Simulation summary

With LDA (VWN), we obtain for ZrTi2NbN4 (space group Cmmm) a DOS near EF (about ±0.2 eV) of 0.416 states/eV per atom.

Calculations on CrTiHfN₃ (space group I4mm) (+6.75% shear strain between [110] and [001]) with RPBE yield a DOS near EF (about ±0.2 eV) of 0.358 states/eV per atom, a spin polarization P close to the Fermi level of -6.46 % and a largest on-site spin moment of 2.307 Bohr magnetons.